DFT-PBEsol gives CdBe4S2Se3 (#44) (-1.5% uniaxial strain along [010]) a static dielectric constant of 9.
optPBE-vdW predicts that Y2PdAg (#123) (-2% biaxial strain in the (110) plane) has an energy relative to the unstrained cell of 7.087 meV/atom and a mean in-plane stress, positive in tension of -2.403 GPa.